Simulation summary

monoclinic ZrO₂ (space group P2₁/c), Mn_Zr, charge -1, spin 2, about C1 symmetry, nucleus: Zr with 7 O at 2.05 to 2.28 Å, 3.13 Å from the atom with the most spin
functional: DD-PBE0 on HSE06 geometries
remark: hardly checked against measurements for such a metal; the isotropic part is numerically unsure by about 3 MHz; the isotropic part lacks core polarization
⁹¹Zr Fermi contact term A_iso: -3.15 MHz